Calculated properties

Ca$_{2}$AlGeP [P2$_{1}$/m] by PBEsol => polycrystalline shear modulus in the Voigt-Reuss-Hill approximation 26.18 GPa, E$_{Hill}$ 67.38 GPa, ν (Hill average) 0.287
CsNaHgF$_{6}$ [P312] by SevenNet-l3i5 (machine-learned potential) (remark: doubtful: the cell is unstable against strain in DFT) => polycrystalline shear modulus in the Voigt-Reuss-Hill approximation 5.98 GPa, E$_{Hill}$ 15.76 GPa, elastic stiffness coefficient c$_{11}$ 26.47 GPa, elastic stiffness coefficient c$_{12}$ 14.27 GPa, elastic stiffness coefficient c$_{13}$ 9.37 GPa, elastic stiffness coefficient c$_{33}$ 17.01 GPa
RbHgTlCl6 [P312] by PBEsol => polycrystalline shear modulus in the Voigt-Reuss-Hill approximation 4.28 GPa, E$_{Hill}$ 11.70 GPa, elastic stiffness coefficient c$_{11}$ 29.22 GPa, elastic stiffness coefficient c$_{12}$ 18.83 GPa, elastic stiffness coefficient c$_{13}$ 10.32 GPa
V$_{3}$Mo$_{2}$Sn [Cmmm] by MACE-MPA-0 (machine-learned potential) => polycrystalline shear modulus in the Voigt-Reuss-Hill approximation 65.20 GPa, E$_{Hill}$ 174.7 GPa, frequency of the highest optical mode at Γ in the computed cell 275.1 cm-1, ΔH$_{mix}$ relative to Mo$_{5}$Sn (Cmmm) and V$_{5}$Sn (Cmmm) -111.7 meV per atom, ν (Hill average) 0.340, longitudinal wave velocity of the polycrystalline aggregate 5.653 km s⁻¹
AlAsSiS [P3m1] by PET-MAD-S 1.6+D3(BJ) (machine-learned potential) => polycrystalline shear modulus in the Voigt-Reuss-Hill approximation 23.35 GPa, E$_{Hill}$ 58.07 GPa, elastic stiffness coefficient c$_{11}$ 129.9 GPa, elastic stiffness coefficient c$_{12}$ 32.52 GPa, elastic stiffness coefficient c$_{13}$ 14.39 GPa, elastic stiffness coefficient c$_{33}$ 33.46 GPa
Ca2YAg [P4mm] by MACE-MPA-0 (machine-learned potential) => polycrystalline shear modulus in the Voigt-Reuss-Hill approximation 15.53 GPa, E$_{Hill}$ 38.99 GPa, elastic stiffness coefficient c$_{11}$ 54.65 GPa, elastic stiffness coefficient c$_{12}$ 12.91 GPa, elastic stiffness coefficient c$_{13}$ 17.53 GPa, elastic stiffness coefficient c$_{33}$ 36.55 GPa
La$_{2}$FeAlC [P4/mmm] by HSE06 (remark: doubtful) => polycrystalline shear modulus in the Voigt-Reuss-Hill approximation 41.13 GPa, E$_{Hill}$ 103.4 GPa, elastic stiffness coefficient c$_{11}$ 142.7 GPa, elastic stiffness coefficient c$_{12}$ 26.26 GPa, elastic stiffness coefficient c$_{13}$ 36.82 GPa, elastic stiffness coefficient c$_{33}$ 153.6 GPa
CsKSiF$_{6}$ [F$\bar{4}$3m] by PBEsol => polycrystalline shear modulus in the Voigt-Reuss-Hill approximation 6.09 GPa, E$_{Hill}$ 16.54 GPa, frequency of the highest optical mode at Γ in the computed cell 713.1 cm-1, ΔH$_{mix}$ relative to K$_{2}$SiF$_{6}$ (Fm$\bar{3}$m) and Cs$_{2}$SiF$_{6}$ (Fm$\bar{3}$m) 17.10 meV per atom, longitudinal wave velocity of the polycrystalline aggregate 2.879 km s⁻¹